Simulation summary

Calculations on monoclinic GeSiS$_3$ (P2$_1$/c, no. 14) with the study of doping limits (r²SCAN+rVV10, against HSE06's band edges) yield an E$_{CBM}$ − E$_{pin}$ for n-type doping of 1.02 eV.

With r²SCAN, we obtain for rhombohedral TiZnGa$_{14}$As$_{16}$ (R3m, no. 160) a bulk modulus of 71 GPa.

With r²SCAN, we obtain for orthorhombic Sc$_2$Ni$_4$Al$_3$ (Cmce, no. 64) a total magnetic moment per atom of 0.00 Bohr magnetons per atom.

Calculations on rhombohedral CsPrTe$_2$ (R$\bar{3}$m, no. 166) with r²SCAN+rVV10, without spin-orbit coupling, averaged at 300 K, over all directions yield an avg. m$_h$* of 0.57 mₑ.

Calculations on tetragonal (N$_2$)(N$_2$O$_4$) (P4$_2$/mnm, no. 136) with HSE06 yield a calculated min. direct gap of 4.78 eV.

With r²SCAN, we obtain for rhombohedral KSc$_4$GeS$_4$ (R$\bar{3}$m, no. 166) a bulk modulus of 71 GPa.

With HSE06, we obtain for LiBe2GaS4 (I-4) an E$_{form}$ of -1.14 eV atom⁻¹.

Calculations on monoclinic ZnTiSiO$_5$ (Cc, no. 9) with DD-r²SCANH with spin-orbit coupling yield an excess of the smallest direct bandgap over the fundamental bandgap at the DD-r2SCANH level of 0.10 eV.